[rev-vdW-DF2] Lu2CCl2 (R-3m), sheet, 1 layer: calculated band gap = 0.90 eV
[SevenNet-0 (machine-learned potential)] Hf3CrAl2C2 (P3m1), Si substituting for C (next to 3 Cr and 3 Hf), 1 in 8: substitution energy E_sub = 0.02 eV
[DFT-PBEsol] tetragonal Sr2MgAu (P4/mmm): frequency of the lowest Γ-point optical mode (negative values denote imaginary frequencies) = 73.04 cm-1
[DFT-HSE06] CaMgP2Se6, neutral magnesium antisite on the selenium site (Mg(Se)) in a sheet, 30-atom host supercell: calculated largest spacing between adjacent energy levels near the Fermi level = 1.783 eV, calculated HOMO-LUMO gap = 1.783 eV
[GAM] monoclinic SrAl4O7 (C2/c), cadmium at the aluminum position (Cd(Al)) (site 1 of 2), site fraction 1/16: total magnetization of the cell = 1 Bohr magnetons, max. atomic spin moment ms = 0.500 Bohr magnetons
[HISS] Nb2Ti3C5 (C2/m), (100) surface, 17.8 Å film (remark: doubtful: it includes the strain energy of another functional's geometry): surface energy γ = 4.16 J/m2
[DFT-r2SCAN] tetragonal HfTa4C5 (I4/m), boron at the carbon position (B(C)) (next to 2 Hf and 4 Ta), site fraction 1/15: substitution energy E_sub = 0.40 eV
[DFT-r2SCAN] Al8P5As3 (Cm), Si substituting for P (site 3 of 4), 1 in 10: calculated largest spacing between adjacent energy levels near the Fermi level = 1.817 eV, calculated HOMO-LUMO gap = 0.000 eV
[HISS] monoclinic CoPt2Ni3 (Cm): magnetic moment per atom = 0.93 μB/atom
[DFT-r2SCAN] hexagonal Ti4BiN2S (P-6m2), (11-20) facet, 4.8 Å slab: average nearest-neighbour interatomic distance = 2.178 Å, height difference between the highest and lowest nuclei in the film = 4.329 Å, shortest interatomic distance = 1.963 Å
[SOGGA11] cubic Nb3Au (Pm-3n), yttrium at the niobium position (Y(Nb)), site fraction 1/24: DOS within ~0.4 eV of EF = 1.102 states/eV per atom
[DFT-r2SCAN] tetragonal Y2FePt3Ge4 (P-4m2), neutral yttrium antisite on the platinum site (Y(Pt)) (4-fold site), 30-atom host supercell (remark: doubtful): total magnetization of the cell = 7.585 Bohr magnetons